First-principles data

Ba3Sn4Bi (Cmc21) by r2SCAN+rVV10 -> heat of formation -0.75 eV atom⁻¹
HgZn3Te4 (I-42m) by DFT-r2SCAN -> optical permittivity ε_opt 8.87
Ge2 Li4 Mg1 N6 Sr2 (C2/m, No. 12) by DFT-r2SCAN -> magnetic moment per atom 0.00 μB per atom
As1 B1 Cs3 P1 (Cc, No. 9), pair: As P by a learned potential -> lowest two-atom swap energy from a machine-learned potential (MLIP-relaxed cells, no DFT relaxation) 0.00 eV, ΔE of the lowest-energy other atomic arrangement vs. the reference crystal by machine-learning force field (minimal cells, or any cell if clearly more stable than the reference, MLFF-relaxed and not DFT-relaxed) 0.0 meV/atom
Mg6Al7 (R-3m) by phonons alone in r2SCAN, at 300 K -> electronic mean free path ℓ at T = 300 K calculated with r²SCAN 11.8 nm
Ga2AlN3 (Imm2) by r2SCAN+rVV10 -> theoretical density 5.24 g/cc, formation energy ΔEcp relative to the most competing phases 12 meV/atom, cohesive energy of the solid 5.04 eV atom⁻¹
Ba1 Ca2 Sb2 (P-3m1, No. 164) by r2SCAN+rVV10 -> modulus of rigidity (G) 19 GPa, Young's modulus 48 GPa
La4SnTe3 (I4/mmm) by DFT-r2SCAN -> intrinsic resistivity at 300 K 28.4 μΩ-cm
Ga4 Ti2 Zr1 (I4/mmm, No. 139) by DFT-r2SCAN -> defect-free London length λL calculated with r2SCAN, including the spin-orbit correction if any 60 nm, r2SCAN superconducting coherence length in the clean limit, including any spin-orbit correction 634 nm, twice the first moment of the Eliashberg function α²F(ω) 182.9 meV², r2SCAN logarithmically averaged phonon energy ħω_log, with the spin-orbit coupling correction if any 15.9 meV
Al4 Ni1 Y1 (Cmcm, No. 63) by DFT-r2SCAN -> magnetic moment per atom 0.00 μB per atom
Nb2 Ta2 Ti1 (C2/m, No. 12) by DFT-r2SCAN -> theoretical density 11.09 g/cc, formation energy ΔEcp relative to the most competing phases 29 meV/atom, cohesive energy of the solid 6.67 eV atom⁻¹, density of states at the Fermi level 1.55 per eV per atom
O13 V6 (Fmmm, No. 69) by DFT-r2SCAN -> a* minus b* in the CIE L*a*b* colour space 19.5